(2,4-dimethylpentadienyl)(ethylcyclopentadienyl)ruthenium adsorbed on a full inhibitor layer of 3-hexyne (bound by hexyne → C6H9* + ½ H2; 2.8 per nm²) on pristine (100) surface of TiN (1.78 nm² supercell) was studied in transition-state theory on rev-vdW-DF2//r²SCAN+rVV10 (remark: not checked against measurements; with estimated vibrations), where its Arrhenius activation energy of molecular desorption (250 °C) equals 0.63 eV, its log10 of the rate constant of molecular desorption in s⁻¹ (150 °C) equals 11.4 and its log10 of the rate constant of molecular desorption in s⁻¹ (250 °C) equals 12.8.
Within r²SCAN, off-center substitutional Cl at the Ti site in Al₃Ti intermetallic [#139] (Al3Ti-type structure) is found to have a relaxation volume (256-site supercell) of 11.2 Å³, a distance from the defect atom to the nearest Al atom of 2.44 Å, a displacement of the Cl defect atom from the center of its site of 0.97 Å and a Bader charge of the Cl defect atom of -1.31 e.
A Ga atom (bonded to 4 O; 3.60 Å from the defect) at an O vacancy holding one H (charge +1; as H on metal; the missing O was bonded to 1 In, 1 Ga and 2 Zn; nearest metals Zn at 1.9 Å, Zn at 1.9 Å, In at 2.3 Å, Ga at 2.9 Å and Ga at 3.6 Å) in amorphous indium gallium zinc oxide with an atomic ratio of In:Ga:Zn = 1:1:2 was studied in HSE06 on r²SCAN geometries (remark: such values missed their lab check; a learned potential made the glass), where its quadrupole coupling C_Q of ⁷¹Ga equals -19.0 MHz.
Within HSE06 on r²SCAN+rVV10 geometries, an unsupported 6-cation-layer Hf₀.₅Zr₀.₅O₂ (001) slab cleaved from the monoclinic P21/c phase (Hf/Zr alternating plane by plane, εxx = εyy = -1.5%, unpassivated) (remark: not checked against measurements; the k-mesh can miss a band edge) is found to have an ionisation energy (face with the higher vacuum level) of 8.20 eV, an ionisation energy (face with the lower vacuum level) of 8.08 eV, an electron affinity (face with the higher vacuum level) of 3.18 eV, an electron affinity (face with the lower vacuum level) of 3.06 eV and a theoretical band gap (counting any surface states) of 5.02 eV.
Within scalar-relativistic MP2, an isolated pair of neutral Mg and Co atoms (lowest electronic state found, relative to the separate atoms) (remark: not checked against measurements; less sure, as one determinant describes the pair poorly) is found to have an interaction energy (1.1 Å apart) of 32.77 eV.
Within r²SCAN-D4//ωB97X-D3(BJ), the gas-phase dissociative ionization e⁻ + Si(NH2)(NMe2)3 → Si(NMe2)3⁺ + NH2 + 2 e⁻ (remark: not checked against measurements) is found to have a thermochemical threshold energy at 0 K of 9.41 eV.
gaseous ZrI3 (name: zirconium triiodide) was studied in ωB97M-V//ωB97X-D3(BJ), where its change in the cation's energy on relaxing from the neutral's geometry equals -0.10 eV.
SiH₃N(CH₃)₂ on Si-terminated CoSi₂(111) with a preadsorbed N(CH₃)₂ density of 3.6 × 10¹⁴ cm⁻² (surface cell area 1.12 nm²) was studied in rev-vdW-DF2 (remark: this method missed its lab check on clean surfaces), where its adsorption energy (negative if bound) equals -0.45 eV.
A C atom (bonded to 3 H and N; one of 2 alike) of intact adsorbed 1,3-dimethylimidazol-2-ylidene on amorphous HfO₂ with 6.7 OH groups/nm² (coverage 0.84 × 10¹⁴ cm⁻²) was studied in r²SCAN ΔSCF on r²SCAN+rVV10 geometries (remark: its lab check passed, but had no case like this; one small patch, and a learned potential made the glass), where its core-level C 1s binding energy (from the vacuum level of the adsorbate-free surface, calibrated to one measured line) equals 290.98 eV.
Within PBE0-D3(BJ)//ωB97X-D3(BJ), gaseous GeH2Me (name: dihydrido(methyl)germanium) (remark: not checked against measurements) is found to have a vertical ionization energy of 8.16 eV, an adiabatic ionization energy of 7.31 eV, a vertical electron affinity of 0.68 eV, an adiabatic electron affinity of 1.33 eV and an anion vertical detachment energy of 1.84 eV.
the reactant complex of the gas-phase ligand exchange SiHCl3 + AlI3 → SiCl3I + AlHI2 (singlet) was studied in ωB97X-D3(BJ), where its Si-H distance (bond that the reaction breaks) equals 1.46 Å, its Si-H Mayer bond order (bond that the reaction breaks) equals 0.93, its Al-I distance (bond that the reaction breaks) equals 2.46 Å, its Al-I Mayer bond order (bond that the reaction breaks) equals 1.18, its Si-I distance (bond that the reaction forms) equals 3.85 Å and its Si-I Mayer bond order (bond that the reaction forms) equals 0.04.
The reaction RuO4 → RuO4* (in which the surface's Si-N bond parts) at a full inhibitor layer of octylphosphonic acid (bound by OctPO3H2 + NH2* → PC8H18O3* + NH3; 4.3 per nm²), less one molecule per cell, on NH₂/NH-terminated amorphous Si₃N₄ (4.3 NH₂/nm², 4.3 NH/nm²) (A = 1.16 nm², P = 10 Pa) was studied in transition-state theory on rev-vdW-DF2//r²SCAN+rVV10 (remark: not checked against measurements; a structure isn't fully relaxed; from a constrained structure, not a true saddle; its edge-sharing tetrahedra may be unusually reactive; its electronic state is in doubt; one patch of a glass that a learned potential made; other bonds change too; the reference layer relaxed to a lower form; the slab has a lower form; with estimated vibrations), where its log10 of the rate constant of the reaction from the adsorbed state in s⁻¹ (250 °C) equals -42.7.